First-principles data

B1WC run on Ni4CaSrF12 (space group C2/m, No. 12) finished: total magnetic moment per atom = 0.44 μ_B/atom
DFT (PBEsol) run on ScInAl2O6 (space group P-3m1) finished: C13 = 143.9 GPa, C33 = 314.8 GPa, C44 = 124.4 GPa, Poisson's ratio (Voigt–Reuss–Hill average) = 0.292, longitudinal wave speed c_L in a polycrystal = 8.275 km s⁻¹, aggregate shear-wave velocity V_S = 4.483 km s⁻¹